| Crystal | Symmetry | System | Theory | Result | experiment |
|---|---|---|---|---|---|
| PdNiO2 | R-3m | +1% biaxial strain in the (0001) plane | r2SCAN meta-GGA | density of states within about 0.2 eV of the Fermi level 0.598 states/eV per atom; mean Fermi velocity 3.047 10⁵ m/s; energy relative to the unstrained cell 2.160 meV/atom; mean in-plane stress, positive in tension 3.166 GPa | - |
| V2AlC | R-3m | - | DFT (PBEsol) | density of states within about 0.2 eV of the Fermi level 0.812 states/eV per atom; mean Fermi velocity 2.502 10⁵ m/s; shear modulus (Hill average) 75.51 GPa; Young's modulus (Hill average) 197.9 GPa; Drude plasma energy (mean over directions) 3.778 eV; Drude plasma energy (in the basal plane) 3.771 eV | V2AlC (P63/mmc): shear modulus 116 GPa, Young's modulus 277 GPa (polycrystal, sound velocity) |